First-principles data

formula; symmetry; system; theory; ΔEf [eV per atom]
spinel MgIn2S4; -; non-spin-polarized; r2SCAN; -1.05
Ni3Pd3SiAs2; #189; -; r2SCAN; -0.43